Calculated properties

formula & space group & method & remark & result \\
\hline
YGa3 & Pm-3m & PBEsol & - & mean atomic volume 19 Å3/atom \\
Cd2Al3InO8 & R-3m & PBEsol & - & total (electronic + ionic) dielectric constant 10 \\
orthorhombic ScInO3 & Pmn2_1 & r2SCAN+D3(BJ)-ATM & doubtful: it includes the strain energy of another functional's geometry & formation energy per atom -2.7 eV atom⁻¹ \\
N2H8AtCl & F-43m & PBEsol & - & lowest ω_opt(Γ) (< 0 if imaginary) 65.29 cm-1; average high-frequency dielectric constant 3.429; long-wavelength refractive index n∞ averaged over polarisation directions 1.852; birefringence Δn (ne − no) 0.000 \\
trigonal Hf2Zr3N4 & P-3m1 & SevenNet-0 (machine-learned potential) & doubtful: the cell is unstable against strain in DFT & compression modulus 182 GPa \\
Ta2Al5Co & Cmmm & EAM (force field) & not the ground state; doubtful: it relaxed to a cell whose proportions differ from the given one's by over 8% & mean atomic volume 16 Å3/atom \\
monoclinic SrSn5Te6 & C2/m & r2SCAN+rVV10+SOC & - & calculated bandgap energy 0.4 eV \\
orthorhombic PdNi2AgCu2 & Cmmm & HSE03 & doubtful & mean atomic volume 16 Å3/atom \\